Calculated properties

r2SCAN with spin–orbit coupling run on YBi(PO4)2 (I-4m2, no. 119), p-type transport finished: Seebeck coefficient at 900 K (doping 1e+18 per cm³) = 728 μV/K, Seebeck coefficient at 900 K (doping 1e+19 per cm³) = 529 μV/K, Seebeck coefficient at 900 K (doping 1e+20 per cm³) = 332 μV/K, Seebeck coefficient at 900 K (doping 1e+21 per cm³) = 141 μV/K
HSE06 with spin–orbit coupling run on monoclinic InSe, p-type transport finished: Seebeck coefficient at 900 K (doping 1e+18 per cm³) = 612 μV/K, Seebeck coefficient at 900 K (doping 1e+19 per cm³) = 415 μV/K, Seebeck coefficient at 900 K (doping 1e+20 per cm³) = 230 μV/K, Seebeck coefficient at 900 K (doping 1e+21 per cm³) = 93 μV/K
HSE06 with spin–orbit coupling run on wittichenite-type Cu3SbS3, p-type transport finished: Seebeck coefficient at 900 K (doping 1e+18 per cm³) = 747 μV/K, Seebeck coefficient at 900 K (doping 1e+19 per cm³) = 549 μV/K, Seebeck coefficient at 900 K (doping 1e+20 per cm³) = 352 μV/K, Seebeck coefficient at 900 K (doping 1e+21 per cm³) = 164 μV/K
HSE06 with spin–orbit coupling run on Mg3[BPO4(OH)3]2·6H2O (P-1), holes (remark: The holes are so heavy that they may hop rather than move in bands, which the calculation assumes) finished: Seebeck coefficient at 900 K (doping 1e+18 per cm³) = 834 μV/K, Seebeck coefficient at 900 K (doping 1e+19 per cm³) = 636 μV/K, Seebeck coefficient at 900 K (doping 1e+20 per cm³) = 437 μV/K, Seebeck coefficient at 900 K (doping 1e+21 per cm³) = 239 μV/K